First-principles data

Nb2Pd (space group Fmmm)
functional: r²SCAN
N(E) within ~0.2 eV of E_F: 0.688 states/eV per atom
average v_F: 5.094 10⁵ m/s
Voigt–Reuss–Hill shear modulus: 65.93 GPa
modulus of elasticity (Hill average): 177.6 GPa
Poisson's ratio (Hill): 0.347
aggregate compressional wave velocity V_P: 5.397 km/s

Zn4Sb2S (space group I4/mmm)
functional: r²SCAN+SOC
N(E) within ~0.2 eV of E_F: 0.341 states/eV per atom

WN (space group I4_1md)
functional: LDA+SOC
N(E) within ~0.2 eV of E_F: 0.381 states/eV per atom
average v_F: 5.653 10⁵ m/s

MoCu3Te4 (space group P-43m)
functional: LDA
N(E) within ~0.2 eV of E_F: 0.817 states/eV per atom
Voigt–Reuss–Hill shear modulus: 19.91 GPa
modulus of elasticity (Hill average): 51.30 GPa
C11: 61.39 GPa
C12: 29.98 GPa
C44: 23.33 GPa